First-principles data

## LiBa2AgP2 (space group P-6m2)
r²SCAN+D3(BJ)-ATM+SOC results
remark: doubtful: it includes the strain energy of another functional's geometry
ΔEf: -1.0 eV/atom

## La4YSn3 (space group I4/mcm)
WC results
remark: doubtful: it includes the strain energy of another functional's geometry
ΔEf: -0.7 eV/atom

## ZrTaCo3Ni (space group R3m)
WC results
remark: doubtful: it includes the strain energy of another functional's geometry
ΔEf: -0.3 eV/atom

## Nb2MoGa2 (space group P4/mbm)
optB88-vdW results
remark: doubtful: it includes the strain energy of another functional's geometry
ΔEf: -0.2 eV/atom

## Ta2NbB4 (space group P1)
r²SCAN results
ΔEf: -0.8 eV/atom

## V5Ge (space group Cmmm)
r²SCAN+D3(BJ)-ATM+SOC results
ΔEf: -0.2 eV/atom

## BiTaO4 (space group P-1)
HSE06 results
ΔEf: -2.2 eV/atom

## MnFe2PdNi2 (space group P4mm)
HSE06 results
remark: doubtful: it includes the strain energy of another functional's geometry
ΔEf: -0.2 eV/atom

## Ba2ZnAsSb (space group P21/m)
MACE-MPA-0 (machine-learned potential) results
ΔEf: -0.9 eV/atom

## SnGe3Si3C (space group Pm)
PBEsol results
ΔEf: 0.3 eV/atom

## Ti2Ni3 (space group Cmcm)
PBEsol results
ΔEf: -0.4 eV/atom

## ZrIr2In (space group I4/mmm)
PBEsol results
ΔEf: -0.6 eV/atom

## Cs2MgBr4 (space group I4/mmm)
LDA results
ΔEf: -2.1 eV/atom

## ErV2Ga4 (space group I4/mmm)
PBEsol results
ΔEf: -0.4 eV/atom

## Sc4SnSe2S (space group Imma)
PET-MAD-S 1.6 (machine-learned potential) results
ΔEf: -1.6 eV/atom

## La3YZn3Ga (space group R3m)
LDA results
remark: doubtful: it includes the strain energy of another functional's geometry
ΔEf: -0.3 eV/atom